First-principles data

## Sc2Au3Ag, (110)-oriented film, around 12 angstroms thick, outermost silver swapped out for copper
DFT-HSE06 results
electron work function: 4.2 eV

## InGa4As2Sb3 (R3m), (11-20) surface, 6.4 Å film
DFT-PBEsol results
surface formation energy: 0.6 J/m^2

## Zr3Ni4Si4 (Immm)
HISS results
DOS within ~0.4 eV of EF: 0.245 states/eV per atom

## CaNiPN (P4/nmm)
r2SCAN+rVV10 results
DOS within ~0.2 eV of EF: 0.376 states/eV per atom

## Co6HfZrTiSi6 (Fmm2)
r2SCAN+rVV10 results
DOS within ~0.4 eV of EF: 0.495 states/eV per atom
Co6HfZr2Si6–Co6HfTi2Si6 mixing energy (Fmmm endmembers as reference): 2.134 meV per atom

## SrRuIrSi2 (I-4m2), Pt substitutional on Ru, 1 out of 5
r2SCAN+SOC results
substitution energy E_sub: -0.5 eV

## InGa2P3 (P3m1), neutral Ga vacancy (site 1 of 4), 36-site supercell
DFT-HSE06 results
remark: doubtful: a hybrid seldom loses a moment, so this one has probably kept a false state from its start
calculated width of the largest electronic gap close to EF: 1.177 eV
calculated gap between the highest occupied and lowest unoccupied levels: 0.000 eV
total spin magnetic moment of the cell: 0.000 μB
largest atomic spin magnetic moment: 0.005 μB

## YIrAsO (P4/nmm), Rh substitutional on Ir, 1 out of 8
HSE03 results
DOS within ~0.4 eV of EF: 0.255 states/eV per atom

## TiAgZn2 (P4/mmm)
SOGGA results
DOS within ~0.4 eV of EF: 0.756 states/eV per atom

## Ti3Ni2Au3 (P-62m), Hf substitutional on Ti, 1 out of 9
PET-OMAD-S (machine-learned potential) results
substitution energy E_sub: -0.2 eV

## NaRaIrH6(110) (F-43m), 5.6 Å slab
r2SCAN+rVV10+SOC results
surface formation energy: 0.4 J/m^2

## SnSi3 (Cm), neutral Si-on-Sn antisite, 40-atom simulation cell, Sn-rich chemical potentials
DFT-PBEsol results
remark: doubtful: the cell isn't fully relaxed
formation energy: -0.6 eV